First-principles data

SevenNet-l3i5 (machine-learned potential) predicts that SnCO<sub>4</sub> (P4/nbm, tetragonal) has an energy of formation of -0.98 eV/atom.

WC predicts that rock-salt YS (Fm-3m) has a density of states within about 0.2 eV of the Fermi level of 0.444 states/eV per atom and a mean Fermi velocity of 8.924 10⁵ m/s.

SevenNet-0 (machine-learned potential) gives Si2GeSn (P3m1) (-2% biaxial strain in the (0001) plane) an energy relative to the unstrained cell of 6.920 meV/atom and a mean in-plane stress, positive in tension of -2.329 GPa.

PET-OMAD-S (machine-learned potential) predicts that Sr<sub>2</sub>CdAlBi<sub>4</sub> (I-4m2, tetragonal) has an elastic constant C44 of 20.92 GPa.

DFT (PBE) gives Cd<sub>3</sub>ZnSe<sub>4</sub> (Cm, monoclinic) an energy of formation of -0.64 eV/atom.

DFT-LDA gives Ag<sub>3</sub>CuIn<sub>8</sub> (C222, orthorhombic) a calculated band gap of 0.00 eV.

PET-OMAD-S (machine-learned potential) gives HfMoN (P3m1, trigonal) (remark: without LO-TO splitting) a top optical phonon of 572 cm-1.

hybrid DFT (HSE06) gives TiW<sub>3</sub>O<sub>8</sub> (P2/m, monoclinic) a calculated band gap of 0.00 eV.